Computed values

Q: What does DFT-r2SCAN give for orthorhombic NiCuZn2 (Pmmm, No. 47) (remark: without LO-TO splitting)?
A: The highest zone-center phonon is 245 cm⁻¹.

Q: What does DFT-PBE give for hexagonal LiZn3B (P6/mmm, No. 191) (at 6 GPa)?
A: The calculated band gap is 0.00 eV.